{"formula": "hexagonal CdS", "xc": "DFT-PBE", "frequency of the lowest Γ-point optical mode (negative values denote imaginary frequencies) [cm-1]": 40.55}
{"formula": "Ga2AsCl", "sg": "Pmn21", "case": "-2% biaxial strain in the (001) plane", "xc": "PET-MAD-S 1.6 (machine-learned potential)", "frequency of the lowest Γ-point optical mode (negative values denote imaginary frequencies) [cm-1]": 43.70}
{"formula": "orthorhombic Hf₄Si₅Ti", "sg": "Immm", "xc": "PET-OMat-S (machine-learned potential)", "frequency of the lowest Γ-point optical mode (negative values denote imaginary frequencies) [cm-1]": 17.48}
{"formula": "HfZrS3Se", "sg": "P3m1", "case": "+3.6% biaxial strain in the (0001) plane", "xc": "PBE+D3(BJ)", "frequency of the lowest Γ-point optical mode (negative values denote imaginary frequencies) [cm-1]": 26.21}
{"formula": "CuAu-ordered GaInSb₂", "case": "-0.8% uniaxial strain along [100]", "xc": "DFT-PBEsol", "frequency of the lowest Γ-point optical mode (negative values denote imaginary frequencies) [cm-1]": 41.24}
{"formula": "orthorhombic NiPtSi₂", "sg": "Pmc2₁", "case": "at 5 GPa", "xc": "DFT-PBEsol", "frequency of the lowest Γ-point optical mode (negative values denote imaginary frequencies) [cm-1]": 84.99}
{"formula": "orthorhombic Si₅Sn", "sg": "Imm2", "xc": "GFN1-xTB (tight binding)", "frequency of the lowest Γ-point optical mode (negative values denote imaginary frequencies) [cm-1]": 74.24}
{"formula": "tetragonal ClMn₂N", "sg": "P4̄m2", "xc": "MACE-MPA-0 (machine-learned potential)", "frequency of the lowest Γ-point optical mode (negative values denote imaginary frequencies) [cm-1]": 113.9}
{"formula": "monoclinic GeSi₃", "sg": "C2/m", "case": "at 2 GPa", "xc": "GFN1-xTB (tight binding)", "frequency of the lowest Γ-point optical mode (negative values denote imaginary frequencies) [cm-1]": 73.88}
{"formula": "tetragonal Si₃Sn", "sg": "P4̄m2", "case": "+1.5% uniaxial strain along [110]", "xc": "GFN1-xTB (tight binding)", "frequency of the lowest Γ-point optical mode (negative values denote imaginary frequencies) [cm-1]": 73.82}
{"formula": "trigonal CoCuIn₃", "sg": "P3m1", "xc": "PET-OMat-S (machine-learned potential)", "frequency of the lowest Γ-point optical mode (negative values denote imaginary frequencies) [cm-1]": 93.37}
{"formula": "ZnTaN2", "sg": "P-6m2", "xc": "PET-OMat-S (machine-learned potential)", "frequency of the lowest Γ-point optical mode (negative values denote imaginary frequencies) [cm-1]": 52.61}